4H-silicon carbide (space group P6_3mc), Al_{i} diffusion, path: the lowest for long-range travel within one plane, charge +3 | DFT (r2SCAN) (remark: not checked against measurements) | migration energy Em at ΔV/V0 = -1.5% (hydrostatic) 2.486 eV | migration energy Em at ΔV/V0 = +1.5% (hydrostatic) 2.424 eV | activation energy for migration under -2% biaxial strain in the (001) plane 2.301 eV | activation energy for migration under +2% biaxial strain in the (001) plane 2.580 eV | activation energy for migration in the most favorable orientation, uniaxially stressed along [100] to -1% strain 2.390 eV | activation energy for migration in the most favorable orientation, uniaxially stressed along [100] to +1% strain 2.449 eV
indium gallium oxide (amorphous, 1 In per 5 Ga), Ga atom (bonded to 6 O; 2.89 Å from the defect) at interstitial H (charge +1; as a hydroxyl; nearest metals Ga at 2.3 Å, Ga at 2.6 Å, Ga at 2.6 Å, Ga at 2.7 Å and Ga at 2.9 Å) | DFT (r2SCAN) (remark: not checked against measurements; a learned potential made the glass; without the cell's charged background, about 0.2 eV higher per unit of positive charge; with the core hole its sign may differ) | Ga 1s binding energy shift without final-state effects, relative to the Ga average in the defect-free film -0.08 eV | Ga 1s binding energy shift in the initial-state approximation, relative to the same atom without the defect 0.14 eV
Al at the (20-21)[1-210] symmetric tilt grain boundary in hcp Ru, one solute atom per 0.72 nm² | RPBE (remark: only its sign in r2SCAN was checked against measurements) | Δ(2γ_int) per solute atom in the Rice-Wang model, solute in the as-cleaved position (negative = embrittling) -0.44 eV
IGZO (space group P2/m), Co atom occupying a Ga lattice site, Ga and Zn ordered in rows, charge 0, spin 2, about Cs symmetry, nucleus: O with 1 Co at 1.87 Å, 1 Ga at 1.89 Å and 1 Zn at 2.01 Å, 1.87 Å from the atom with the most spin, mean of 2 alike | hybrid DFT (HSE06) | smallest-magnitude principal value of the ¹⁷O hyperfine tensor -11.8 MHz | ¹⁷O principal hyperfine coupling constant (middle by magnitude) -14.8 MHz | oxygen-17 hyperfine interaction tensor eigenvalue farthest from zero -23.3 MHz | core spin-polarisation contribution to A_iso(¹⁷O) 6.54 MHz
Cu (space group Fm-3m), W-H pair (W on Cu's site and interstitial H), 108-site supercell, 1.88 Å apart, sharing 4 host neighbours, H beside 5 Cu | PBEsol on rescaled r2SCAN geometries (remark: not checked against measurements) | binding energy (positive for attraction) 0.120 eV
yttrium-doped ZrO2 in the polar Pca2_1 phase, Y on 18.8% of cation sites with compensating V_O on 4.69% of O sites, 0 GPa, Zr26Y6O61 quasirandom supercell, single configuration, single domain, 1-axis on the long axis, 3-axis on the polarization vector as defined from cubic fluorite | DFT (r2SCAN) (remark: not checked against measurements; the polar phase is strongly distorted; a more distorted form of the stress-free polar phase is lower) | elastic stiffness C11 299 GPa | elastic stiffness C22 371 GPa | elastic stiffness C33 374 GPa | elastic stiffness C23 127 GPa | elastic stiffness C13 94 GPa | elastic stiffness C12 119 GPa
SiCl4 on the clean bixbyite In2O3(111) surface, coverage 0.56 per nm², reacted: split into SiCl3 (on O) and Cl (on In), 1 Si-Cl bond opened | HSE06-D3//r2SCAN+rVV10 (remark: not checked against measurements; other products may be lower) | reaction energy for chemisorption from the gas, with reaction at the surface (negative = exothermic) -3.43 eV
Si(100)-(2×1), with one H on each dimer atom, reaction Si-H* + Ru(EtCp)(dmpd) → Si-Ru(dmpd)* + EtCpH (with further changes of bonds; Ru(EtCp)(dmpd) = (2,4-dimethylpentadienyl)(ethylcyclopentadienyl)ruthenium), 1.18 nm² cell | rev-vdW-DF2//r2SCAN+rVV10 (remark: r2SCAN+rVV10 missed its lab check on barriers; a lower path may exist; crowded by its periodic images; the saddle covers only part of the step) | activation barrier relative to the adsorbed state 1.59 eV
polar orthorhombic (Pca21) ZrO2 with Al on 6.25% of the cation sites and Ta on 6.25% of the cation sites, (001) growth plane, 0% biaxial strain, disorder represented by a single quasi-random Zr28Al2Ta2O64 supercell | r2SCAN+rVV10 (remark: not checked against measurements) | a-axis lattice constant 5.273 Å | b-axis length 5.019 Å | unit-cell dimension along the c axis 5.057 Å
intermediate of the gas-phase ligand exchange Al(CH3)2Cl + AlCl3 → Al(CH3)Cl2 + Al(CH3)Cl2, singlet, with both the reactant and the product bonds | r2SCAN-D4//ωB97X-D3(BJ) (remark: not checked against measurements) | enthalpy relative to the separated reactants at 298 K -111.7 kJ mol⁻¹
β-Si3N4 (space group P63/m), interstitial Al | DD-RSH-CAM (remark: the guest may have taken a host atom's site) | minimum Al–N interatomic distance in charge state 0 1.76 Å | minimum Al–N interatomic distance in charge state -1 1.78 Å
gas-phase reaction MoOCl4 + N2H4 → MoO(NH2NH)Cl3 + HCl | ωB97M-V//ωB97X-D3(BJ) (remark: this method missed its lab check on activation energies) | activation enthalpy at 298 K relative to the separated reactants on the singlet surface -41.9 kJ mol⁻¹